First-principles data

free-standing brookite TiO2(001) slab with 6 cation layers, indexed on a 9.2 × 5.4 × 5.1 Å cell, with 1 NH3 taken up on each face per 50 Å² cell
functional: r2SCAN+rVV10
remark: not checked against measurements; these methods wrongly put other TiO2 phases below rutile
E_rel (refs. bulk P42/mnm rutile and free NH3, 0 K): 241.5 meV per cation
bulk energy of the corresponding polymorph with respect to rutile (P42/mnm): -15.8 meV per cation